r2SCAN gives Ca5 In3 (space group P-62m) an average QTAIM atomic volume of Ca of 17.4 Å³ and an average QTAIM atomic volume of In of 51.4 Å³. r2SCAN predicts that Ru5 Sc1 Y4 (space group P4/mmm) has an average QTAIM atomic volume of Y of 14.2 Å³, an average QTAIM atomic volume of Sc of 10.5 Å³ and an average QTAIM atomic volume of Ru of 24.3 Å³. r2SCAN predicts that Ir1 Mo1 Pt1 Ta1 (space group Pmmm) has an average QTAIM atomic volume of Ta of 12.3 Å³, an average QTAIM atomic volume of Mo of 13.6 Å³, an average QTAIM atomic volume of Ir of 17.8 Å³ and an average QTAIM atomic volume of Pt of 17.9 Å³. r2SCAN predicts that YRu4Sb12 (space group Im-3) has an average QTAIM atomic volume of Y of 18.6 Å³, an average QTAIM atomic volume of Ru of 19.4 Å³ and an average QTAIM atomic volume of Sb of 25.7 Å³. r2SCAN gives Co1 Ga2 Pd1 (space group P4/mmm) an average QTAIM atomic volume of Co of 12.2 Å³, an average QTAIM atomic volume of Pd of 16.5 Å³ and an average QTAIM atomic volume of Ga of 11.9 Å³. r2SCAN predicts that Fe1 Ge1 Pt2 (space group Fmmm) has an average QTAIM atomic volume of Pt of 17.8 Å³, an average QTAIM atomic volume of Fe of 10.4 Å³ and an average QTAIM atomic volume of Ge of 12.2 Å³. r2SCAN gives Ge1 Rh1 Ta1 (space group P-6m2) an average QTAIM atomic volume of Ta of 13.8 Å³, an average QTAIM atomic volume of Rh of 16.8 Å³ and an average QTAIM atomic volume of Ge of 14.9 Å³. r2SCAN+rVV10 predicts that Ac1 Na2 Se4 Y1 (space group P2/m) has an average QTAIM atomic volume of Na of 9.9 Å³, an average QTAIM atomic volume of Y of 15.7 Å³, an average QTAIM atomic volume of Ac of 24.9 Å³ and an average QTAIM atomic volume of Se of 40.2 Å³. r2SCAN gives Y5RhIn2 (space group Pbam) an average QTAIM atomic volume of Y of 19.1 Å³, an average QTAIM atomic volume of Rh of 39.1 Å³ and an average QTAIM atomic volume of In of 41.8 Å³. r2SCAN predicts that La2RhGa10 (space group I4/mmm) has an average QTAIM atomic volume of La of 23.1 Å³, an average QTAIM atomic volume of Rh of 20.1 Å³ and an average QTAIM atomic volume of Ga of 18.6 Å³. r2SCAN gives As3 Ba2 Pd4 Sn1 (space group P-4m2) an average QTAIM atomic volume of Ba of 24.6 Å³, an average QTAIM atomic volume of Pd of 20.6 Å³, an average QTAIM atomic volume of Sn of 21.8 Å³ and an average QTAIM atomic volume of As of 21.8 Å³. r2SCAN gives Au1 Pt4 Se8 (space group F-43m) an average QTAIM atomic volume of Pt of 18.2 Å³, an average QTAIM atomic volume of Au of 28.0 Å³ and an average QTAIM atomic volume of Se of 24.9 Å³. r2SCAN predicts that Fe1 Hf2 La1 N4 (space group Cmcm) has an average QTAIM atomic volume of La of 18.1 Å³, an average QTAIM atomic volume of Fe of 9.5 Å³, an average QTAIM atomic volume of Hf of 10.9 Å³ and an average QTAIM atomic volume of N of 13.0 Å³. r2SCAN+rVV10 gives C₁₄H₁₅NO₅ (space group P-1) an average QTAIM atomic volume of C of 8.8 Å³, an average QTAIM atomic volume of H of 6.2 Å³, an average QTAIM atomic volume of O of 14.8 Å³ and an average QTAIM atomic volume of N of 13.1 Å³. r2SCAN predicts that Bi1 O4 Ru1 (space group Pc) has an average QTAIM atomic volume of Bi of 16.8 Å³, an average QTAIM atomic volume of Ru of 10.2 Å³ and an average QTAIM atomic volume of O of 12.2 Å³. r2SCAN+U gives Ba2Fe2AlF11 (space group P32) an average QTAIM atomic volume of Ba of 23.7 Å³, an average QTAIM atomic volume of Fe of 10.0 Å³, an average QTAIM atomic volume of Al of 3.0 Å³ and an average QTAIM atomic volume of F of 13.7 Å³.